* In-Ga-Zn oxide (amorphous, 3:1:1 metal atomic ratio), O atom (bonded to 2 In and 1 Ga; 2.80 Å from the defect) at an O vacancy with one H 2.9 Å away (charge -1; as H on metal; the missing O was bonded to 2 In, 1 Ga and 1 Zn; the metals nearest to the vacant site are Ga at 1.4 Å, In at 2.0 Å, In at 2.2 Å, Zn at 2.4 Å and Ga at 3.2 Å): r2SCAN (remark: not checked against measurements; a learned potential made the glass; the structure isn't a minimum in HSE06; it may ionize in a larger cell; metals trap two of the electrons, and in HSE06 such forms are almost never as stable as charge +1; without the cell's charged background, about 0.2 eV higher per unit of positive charge; with the core hole its sign may differ) initial-state O 1s core-level binding energy shift relative to the O average in the defect-free film 0.00 eV, ΔEB(O 1s, initial state) with respect to the same site in the defect-free cell 0.07 eV
* amorphous In-Ga oxide (In:Ga = 1:2), O atom (bonded to 3 Ga; 3.74 Å from the defect) at interstitial H (charge +1; as a hydroxyl; nearest metals Ga at 2.4 Å, In at 2.8 Å, Ga at 2.8 Å, In at 3.0 Å and Ga at 3.1 Å): r2SCAN (remark: not checked against measurements; a learned potential made the glass; without the cell's charged background, about 0.2 eV higher per unit of positive charge; with the core hole its sign may differ) initial-state O 1s core-level binding energy shift relative to the O average in the defect-free film -0.15 eV, ΔEB(O 1s, initial state) with respect to the same site in the defect-free cell 0.02 eV
* In-Ga-Zn oxide (amorphous, 4:2:3 metal atomic ratio), O atom (bonded to 2 In and 2 Zn; 3.15 Å from the defect) at an O vacancy holding one H (charge -1; as H on metal; the missing O was bonded to 3 In and 1 Zn; nearest metals In at 2.0 Å, In at 2.0 Å, Zn at 2.3 Å, In at 2.7 Å and Zn at 3.2 Å): r2SCAN (remark: not checked against measurements; a learned potential made the glass; it may ionize in a larger cell; metals trap two of the electrons, and in HSE06 such forms are almost never as stable as charge +1; without the cell's charged background, about 0.2 eV higher per unit of positive charge; with the core hole its sign may differ) initial-state O 1s core-level binding energy shift relative to the O average in the defect-free film 0.32 eV, ΔEB(O 1s, initial state) with respect to the same site in the defect-free cell 0.07 eV
* amorphous In-Ga-Zn oxide (In:Ga:Zn = 2:1:2), O atom (bonded to 2 In and 1 Zn; 3.63 Å from the defect) at interstitial H (charge +1; as a hydroxyl; nearest metals Zn at 2.4 Å, Zn at 2.5 Å, Zn at 2.5 Å, In at 2.6 Å and In at 3.0 Å): r2SCAN (remark: not checked against measurements; a learned potential made the glass; includes a lasting rearrangement of the glass; without the cell's charged background, about 0.2 eV higher per unit of positive charge; with the core hole its sign may differ) initial-state O 1s core-level binding energy shift relative to the O average in the defect-free film -0.43 eV, ΔEB(O 1s, initial state) with respect to the same site in the defect-free cell -0.20 eV
* In-Ga-Zn oxide (amorphous, 3:2:1 metal atomic ratio), O atom (bonded to 3 In; 3.23 Å from the defect) at interstitial H (charge -1; as H on metal; nearest metals Ga at 1.7 Å, Ga at 1.9 Å, Ga at 2.8 Å, Ga at 2.9 Å and In at 3.3 Å): r2SCAN (remark: not checked against measurements; a learned potential made the glass; usually not the lowest form at this charge; without the cell's charged background, about 0.2 eV higher per unit of positive charge; with the core hole its sign may differ) initial-state O 1s core-level binding energy shift relative to the O average in the defect-free film -0.16 eV, ΔEB(O 1s, initial state) with respect to the same site in the defect-free cell -0.04 eV
* glassy InGaZnO4, O atom (bonded to 1 In and 2 Ga; 3.99 Å from the defect) at interstitial H (charge -1; as a hydroxyl; nearest metals Ga at 2.6 Å, Ga at 2.7 Å, In at 2.9 Å, Ga at 3.0 Å and Ga at 3.4 Å): r2SCAN (remark: not checked against measurements; a learned potential made the glass; metals trap two of the electrons, and in HSE06 such forms are almost never as stable as charge +1; includes a lasting rearrangement of the glass; without the cell's charged background, about 0.2 eV higher per unit of positive charge; with the core hole its sign may differ) initial-state O 1s core-level binding energy shift relative to the O average in the defect-free film 0.26 eV, ΔEB(O 1s, initial state) with respect to the same site in the defect-free cell -0.04 eV
* In-Ga-O in the amorphous phase (In:Ga at. ratio 2:1), O atom (bonded to 2 In and 1 Ga; 2.76 Å from the defect) at interstitial H (charge +1; as a hydroxyl; nearest metals Ga at 2.2 Å, Ga at 2.5 Å, In at 2.7 Å, In at 2.8 Å and Ga at 2.8 Å): r2SCAN (remark: not checked against measurements; a learned potential made the glass; without the cell's charged background, about 0.2 eV higher per unit of positive charge; with the core hole its sign may differ) initial-state O 1s core-level binding energy shift relative to the O average in the defect-free film -0.53 eV, ΔEB(O 1s, initial state) with respect to the same site in the defect-free cell 0.19 eV
* In-Ga-Zn oxide (amorphous, 5:1:6 metal atomic ratio), O vacancy (charge +2): r2SCAN (remark: not checked against measurements; a learned potential made the glass; without the cell's charged background, about 0.2 eV higher per unit of positive charge; with the core hole its sign may differ; some sites aren't minima in HSE06; some sites include a lasting rearrangement of the glass) average over 28 defect sites of the mean initial-state O 1s core-level binding-energy shift of O atoms within 4 Å of the defect, relative to the same atoms without the defect 0.17 eV, initial-state O 1s binding energy shift (averaged over O atoms within 4 Å of the defect, relative to the same atoms in the defect-free structure, minimum of 28 sites) -0.19 eV, highest of 28 per-site averages of the initial-state O 1s XPS binding energy shift for oxygen within 4 Å of the defect, with respect to the same atoms in its absence 0.40 eV
* In-Ga-Zn oxide (amorphous, 1:1:4 metal atomic ratio), O atom (bonded to 1 In and 3 Zn; 3.13 Å from the defect) at an O vacancy holding one H (charge -1; as H on metal; the missing O was bonded to 1 In and 2 Zn; nearest metals Zn at 1.6 Å, Zn at 1.8 Å, In at 1.8 Å, In at 2.8 Å and Zn at 2.8 Å): r2SCAN (remark: not checked against measurements; a learned potential made the glass; metals trap two of the electrons, and in HSE06 such forms are almost never as stable as charge +1; without the cell's charged background, about 0.2 eV higher per unit of positive charge; with the core hole its sign may differ) initial-state O 1s core-level binding energy shift relative to the O average in the defect-free film 0.24 eV, ΔEB(O 1s, initial state) with respect to the same site in the defect-free cell -0.01 eV
* In-Ga-O in the amorphous phase (In:Ga at. ratio 3:1), O atom (neighbours Ga at 1.85 Å (which has 4 O), In at 2.16 Å (5 O), In at 2.24 Å (3 O); 3.08 Å from the defect) at an O vacancy (charge 0; the missing O was bonded to 3 In; nearest metals In at 1.6 Å, In at 2.2 Å, In at 2.6 Å, In at 2.8 Å and Ga at 3.0 Å): r2SCAN (remark: not checked against measurements; a learned potential made the glass; with the core hole its sign may differ) initial-state O 1s core-level binding energy shift relative to the O average in the defect-free film 0.31 eV, ΔEB(O 1s, initial state) with respect to the same site in the defect-free cell -0.29 eV
* In-Ga-O in the amorphous phase (In:Ga at. ratio 1:5), O atom (neighbours Ga at 1.93 Å (which has 5 O), In at 2.02 Å (4 O), In at 2.11 Å (5 O); 3.42 Å from the defect) at interstitial H (charge -1; as H on metal; nearest metals In at 1.8 Å, In at 2.0 Å, Ga at 2.8 Å, Ga at 2.8 Å and In at 3.2 Å): r2SCAN (remark: not checked against measurements; a learned potential made the glass; usually not the lowest form at this charge; includes a lasting rearrangement of the glass; without the cell's charged background, about 0.2 eV higher per unit of positive charge; with the core hole its sign may differ) initial-state O 1s core-level binding energy shift relative to the O average in the defect-free film -0.33 eV, ΔEB(O 1s, initial state) with respect to the same site in the defect-free cell -0.63 eV
* In-Zn-O in the amorphous phase (In:Zn at. ratio 2:1), O atom (bonded to 3 In; to 4 In without the defect; 2.43 Å from the defect) at an O vacancy holding one H (charge +1; as H on metal; the missing O was bonded to 4 In; nearest metals In at 2.1 Å, In at 2.2 Å, In at 2.4 Å, In at 2.8 Å and Zn at 3.7 Å): r2SCAN (remark: not checked against measurements; a learned potential made the glass; the structure isn't a minimum in HSE06; without the cell's charged background, about 0.2 eV higher per unit of positive charge; with the core hole its sign may differ) initial-state O 1s core-level binding energy shift relative to the O average in the defect-free film -0.24 eV, ΔEB(O 1s, initial state) with respect to the same site in the defect-free cell 0.24 eV